Computed values

## Al3 Cu1 Ni1 (P3m1, no. 156), substitutional cobalt impurity at the nickel site (Co$_{\mathrm{Ni}}$), 16.7% Co
DFT (PBE) results
remark: doubtful: the k-mesh, or the interpolation on it, may be too coarse
electronic DOS in a window of about ±0.4 eV centered on the Fermi energy: 0.214 states/eV per atom

## (110)-oriented delta-titanium(II) hydride surface, 4.7 Å film
DFT (PBE) results
electronic DOS in a window of about ±0.2 eV centered on the Fermi energy: 0.576 states/eV per atom

## Cr2 N5 Ti3 (C2/m, no. 12)
DFT (PBEsol) results
near-E$_{F}$ spin polarization: -3.53 %
largest on-site spin moment: 1.978 Bohr magnetons

## (110)-oriented S1 Se1 Ta4 surface (P4mm, no. 99), 4.7 Å film
DFT (PBEsol) results
work function Φ: 4.08 eV